Simulation summary

compound; symmetry; case; theory; remark; result
B2 CoSi; -; under +2.25% shear between [001] and [110]; PET-OMat-S (machine-learned potential); -; "energy relative to the unstrained cell 1.359 meV/atom; shear stress 1.804 GPa"
SnGeO4; Pmmm, #47; +4.5% uniaxial deformation along [100], cell otherwise fixed; r²SCAN; -; "energy relative to the unstrained cell 28.92 meV/atom; uniaxial stress, positive in tension 18.05 GPa"
wurtzite AlAs; P6_3mc, #186; -1.2% strain applied along the [0001] axis; SG4; -; "energy relative to the unstrained cell 1.357 meV/atom; uniaxial stress, positive in tension -1.559 GPa"
Ba2V2Se2OF2; I4/mmm, #139; +0.75% strain applied along the [100] axis; SevenNet-0 (machine-learned potential); not the ground state; "energy relative to the unstrained cell 0.231 meV/atom; uniaxial stress, positive in tension 0.476 GPa"
CdSbO2F; P2_1/m, #11; (100) in-plane biaxial strain of -0.5%; LDA; -; "energy relative to the unstrained cell 0.344 meV/atom; mean in-plane stress, positive in tension -0.765 GPa"
beta-HfMo2O8; -; (001) in-plane biaxial strain of +1%; GGA-PBEsol; -; "energy relative to the unstrained cell 1.538 meV/atom; mean in-plane stress, positive in tension 1.887 GPa"
zinc blende CdSe; -; +3% uniaxial deformation along [110], cell otherwise fixed; N12; -; "energy relative to the unstrained cell 5.017 meV/atom; uniaxial stress, positive in tension 2.157 GPa"
1T-HfSe2; P-3m1; +1.6% uniaxial strain along [1-100]; vdW-DF3-opt1; -; "energy relative to the unstrained cell 2.173 meV/atom; uniaxial stress, positive in tension 1.784 GPa"
BaMg2Cu2; I4/mmm; +1.5% uniaxial strain along [001]; r2SCAN+SOC; doubtful; energy relative to the unstrained cell 0.555 meV/atom
tetragonal zircon BiVO4; I4_1/amd, #141; +0.8% strain applied along the [100] axis; GGA-PBEsol; -; "energy relative to the unstrained cell 0.465 meV/atom; uniaxial stress, positive in tension 1.291 GPa"
MgZnO2; I4_1/amd, #141; -2.4% uniaxial deformation along [001], cell otherwise fixed; WC; -; "energy relative to the unstrained cell 4.985 meV/atom; uniaxial stress, positive in tension -7.731 GPa"
MgZn3S2Se2; R3m, #160; +1% uniaxial deformation along [0001], cell otherwise fixed; LDA; -; "energy relative to the unstrained cell 0.889 meV/atom; uniaxial stress, positive in tension 1.345 GPa"
PdPt2Sb2; R-3m, #166; -1% strain applied along the [1-100] axis; PET-OMat-S (machine-learned potential); -; "energy relative to the unstrained cell 0.270 meV/atom; uniaxial stress, positive in tension -0.460 GPa"
InGa3AsSb3; R3m, #160; (0001) in-plane biaxial strain of -4.5%; PET-OMat-S (machine-learned potential); -; "energy relative to the unstrained cell 37.31 meV/atom; mean in-plane stress, positive in tension -4.603 GPa"
rock salt CaO; Fm-3m, #225; (111) biaxial strain, ε_∥ = +1.6%, ε_⊥ = 0; N12; -; "energy relative to the unstrained cell 5.187 meV/atom; mean in-plane stress, positive in tension 4.255 GPa"
Pb3SnSe3Te; R3m, #160; (0001) in-plane biaxial strain of -2%; GFN1-xTB (tight binding); -; "energy relative to the unstrained cell 5.269 meV/atom; mean in-plane stress, positive in tension -1.577 GPa"